1. C interstitial near the SiO₂/4H-SiC(1-100) interface, 0.2 Å into the 4H-SiC from interface 1, bonded to 1 C + 1 O at charge +2, bonded to 1 C + 1 O + 1 Si at charge -4: TASK (remark: one site in one model; shallow levels aren't counted; includes a wider rearrangement of the stack; probably a metastable form; its depth differs with its charge) thermodynamically stable charge state with EF at the 4H-SiC valence band maximum 2 e, stable charge state for EF at the 4H-SiC conduction band minimum -3 e